When cubic CuPtAgAl (space group #216) is calculated with HSE06 hybrid DFT, the density of states within about 0.2 eV of the Fermi level is 0.263 states/eV per atom and the mean Fermi velocity is 13.07 10⁵ m/s.
We ran PET-OMat-S (machine-learned potential) on tetragonal BaSrZn2Cl8 (space group #82) and found that its shear modulus (Hill average) is 11.29 GPa, its Young's modulus (Hill average) is 30.06 GPa, its elastic constant C11 is 46.94 GPa, its elastic constant C12 is 24.22 GPa, its elastic constant C13 is 21.70 GPa and its elastic constant C33 is 39.28 GPa.
We ran PET-MAD-S 1.6+D3(BJ) (machine-learned potential) on orthorhombic Cs3KPd2H4 (space group #38) and found that its lowest optical phonon at the zone centre (negative if imaginary) is 30.46 cm⁻¹.
When hexagonal MnIrP (space group #189) is calculated with r2SCAN meta-GGA, the density of states within about 0.2 eV of the Fermi level is 0.538 states/eV per atom, the spin polarisation near the Fermi level is -14.42 %, the shear modulus (Hill average) is 42.92 GPa, the Young's modulus (Hill average) is 118.6 GPa, the elastic constant C11 is 314.1 GPa and the elastic constant C12 is 169.4 GPa.
When tetragonal W3Pd2 (space group #139) is calculated with PET-OMAD-S (machine-learned potential), the volume is 15.1 Å³/atom.
When Sr2LuFeO6 (space group Fm-3m) (-2% biaxial strain in the (001) plane) is calculated with r2SCAN meta-GGA (remark: not the ground state), the net moment is 0.30 μB/atom.
Experiment gives WAl5 (P63) a density of 5.742 g/cm³ (X-ray). When rhombohedral WAl5 (space group #155) is calculated with r2SCAN meta-GGA, the lattice constant a is 4.893 Å, the lattice constant c is 13.13 Å, the density is 5.835 g/cm³ and the mean distance to the nearest neighbour is 2.712 Å.
We ran GGA-PBEsol on Ga4AlAs2Sb3 (space group Imm2) (-2% biaxial strain in the (100) plane) and found that its energy relative to the unstrained cell is 8.528 meV/atom and its mean in-plane stress, positive in tension is -2.555 GPa.
When monoclinic HfSi2O6 (space group #5) is calculated with GW (G0W0 from PBEsol), the theoretical band gap is 7.57 eV.
We ran DFT-LDA on rhombohedral Mn2S3 (manganese(III) sulfide) (space group #167) (at a pressure of 4.5 GPa) and found that its density of states within about 0.2 eV of the Fermi level is 0.696 states/eV per atom and its largest spin moment on one atom is 1.755 μB.
We ran optPBE-vdW on rhombohedral Pt3Cu4 (space group #160) (+3% (10-10) biaxial strain) and found that its density of states within about 0.2 eV of the Fermi level is 0.513 states/eV per atom.
When orthorhombic CdSr2MnO5 (space group #71) is calculated with SevenNet-0 (machine-learned potential) (remark: not the ground state), the lowest optical phonon at the zone centre (negative if imaginary) is -102.3 cm⁻¹.
We ran HSE06 hybrid DFT on Mo2MnS2Se4 (space group P3m1) (remark: not the ground state) and found that its theoretical band gap is 0.00 eV.
We ran GGA-PBEsol on monoclinic CaGa4O7 (space group #15) (uniaxially strained by +1.5% along [010], zero transverse strain) and found that its energy relative to the unstrained cell is 1.414 meV/atom and its uniaxial stress, positive in tension is 2.578 GPa.
We ran GGA-PBEsol on tetragonal CsRbK2Ca4Bi4 (space group #107) and found that its volume is 41.3 Å³/atom.
We ran GGA-PBEsol on tetragonal CuFePb (space group #129) (remark: doubtful) and found that its magnetocrystalline anisotropy (positive for an easy axis) is -0.046 meV/atom and its magnetocrystalline anisotropy per volume (positive for an easy axis) is -0.460 MJ/m³.